First-principles data

Fe5Pd7 in C2/m, (100) surface, 6.6 Å film by r2SCAN+rVV10 -> near-Fermi-level density of states (DOS, window half-width ≈ 0.2 eV) 0.806 states/eV per atom, spin polarization P close to the Fermi level -63.93 %, max. atomic spin moment ms 3.478 μ_B
Ca₂Cu₂Sn(010) surface in C2/c, No. 15, 11.2-Å-thick slab by r2SCAN+rVV10 -> near-Fermi-level density of states (DOS, window half-width ≈ 0.2 eV) 0.351 states/eV per atom
HfTa4C5 in I4/m by HSE06 -> near-Fermi-level density of states (DOS, window half-width ≈ 0.2 eV) 0.240 states/eV per atom
NbAu in P4/mmm, No. 123 by PBEsol -> near-Fermi-level density of states (DOS, window half-width ≈ 0.2 eV) 0.881 states/eV per atom, average band velocity magnitude at EF 5.488 10⁵ m/s
CrPd₃Au in C2/c, No. 15 by MS1 (remark: not the ground state) -> near-Fermi-level density of states (DOS, window half-width ≈ 0.2 eV) 0.789 states/eV per atom, spin polarization P close to the Fermi level 40.71 %, max. atomic spin moment ms 3.369 μ_B
YScPt₂(110) surface in Fm-3m, No. 225, 4.8-Å-thick slab by HSE06 (remark: doubtful) -> near-Fermi-level density of states (DOS, window half-width ≈ 0.2 eV) 0.569 states/eV per atom
HfZrN2 in P63/mmc by r2SCAN -> near-Fermi-level density of states (DOS, window half-width ≈ 0.2 eV) 0.070 states/eV per atom
TaMo₂Si₆(100) surface in C2/m, No. 12, 11.8-Å-thick slab by BEEF-vdW -> near-Fermi-level density of states (DOS, window half-width ≈ 0.2 eV) 0.346 states/eV per atom
Y₆AlTe₂(10-10) surface in P-62m, No. 189, 21.3-Å-thick slab by N12 -> near-Fermi-level density of states (DOS, window half-width ≈ 0.2 eV) 1.317 states/eV per atom
Sc₃SiSe in P2₁/m, No. 11 by optB86b-vdW -> near-Fermi-level density of states (DOS, window half-width ≈ 0.2 eV) 1.053 states/eV per atom
Hf₄CN(100) surface in I4₁md, No. 109, 11.3-Å-thick slab by HSE06 -> near-Fermi-level density of states (DOS, window half-width ≈ 0.2 eV) 0.436 states/eV per atom
V4C3 in R-3m, (11-20) surface, 5.8 Å film by N12 -> near-Fermi-level density of states (DOS, window half-width ≈ 0.2 eV) 0.777 states/eV per atom
TaWAu(100) surface in P4/nmm, No. 129, 8.2-Å-thick slab by SCAN+rVV10 -> near-Fermi-level density of states (DOS, window half-width ≈ 0.2 eV) 0.692 states/eV per atom
Ti₂InN(11-20) surface in R3m, No. 160, 4.6-Å-thick slab by HISS -> near-Fermi-level density of states (DOS, window half-width ≈ 0.2 eV) 0.236 states/eV per atom
TiRu₅Si₄(110) surface in P4/mmm, No. 123, 4.2-Å-thick slab by HSE06 -> near-Fermi-level density of states (DOS, window half-width ≈ 0.2 eV) 0.378 states/eV per atom
Zr₂FeIn in P4/mmm, No. 123 by LDA -> near-Fermi-level density of states (DOS, window half-width ≈ 0.2 eV) 0.926 states/eV per atom, spin polarization P close to the Fermi level 27.65 %, max. atomic spin moment ms 0.685 μ_B
NiAgCu₅(11-20) surface in R3m, No. 160, 6.5-Å-thick slab by WC -> near-Fermi-level density of states (DOS, window half-width ≈ 0.2 eV) 0.519 states/eV per atom, spin polarization P close to the Fermi level -26.72 %, max. atomic spin moment ms 0.529 μ_B
Ti₂Co₂In in P4/mbm, No. 127 by r2SCAN+rVV10 -> near-Fermi-level density of states (DOS, window half-width ≈ 0.2 eV) 0.738 states/eV per atom
scheelite-type potassium tetraoxoruthenate(VII), (100)-oriented surface, 8.5-Å-thick slab by r2SCAN -> near-Fermi-level density of states (DOS, window half-width ≈ 0.2 eV) 0.491 states/eV per atom, spin polarization P close to the Fermi level 98.63 %, max. atomic spin moment ms 0.663 μ_B
ScZr₂N₃ in P-3m1, No. 164 by PBEsol -> near-Fermi-level density of states (DOS, window half-width ≈ 0.2 eV) 0.262 states/eV per atom, modulus of rigidity (Hill average) 169.2 GPa, polycrystalline Young's modulus (Hill) 413.8 GPa, elastic stiffness constant C11 468.3 GPa, elastic stiffness constant C12 131.4 GPa, elastic stiffness constant C13 149.2 GPa
Pd₃AuCu(001) surface in C2/c, No. 15, 8.9-Å-thick slab by LDA (VWN) -> near-Fermi-level density of states (DOS, window half-width ≈ 0.2 eV) 1.256 states/eV per atom
Ba₃SrCa₂ in P4/mmm, No. 123 by PBEsol -> near-Fermi-level density of states (DOS, window half-width ≈ 0.2 eV) 1.592 states/eV per atom, modulus of rigidity (Hill average) 5.74 GPa, polycrystalline Young's modulus (Hill) 14.79 GPa, elastic stiffness constant C11 14.36 GPa, elastic stiffness constant C12 10.45 GPa, elastic stiffness constant C13 10.53 GPa
Ag₅Al, (10-10) slab, film thickness ca. 9 Å, Miller–Bravais indices {11-20} in the underlying hexagonal lattice by HSE06 (remark: doubtful) -> near-Fermi-level density of states (DOS, window half-width ≈ 0.2 eV) 0.232 states/eV per atom
Sc₂IrCoGa₄(010) surface in Amm2, No. 38, 8.1-Å-thick slab by PBEsol -> near-Fermi-level density of states (DOS, window half-width ≈ 0.2 eV) 0.739 states/eV per atom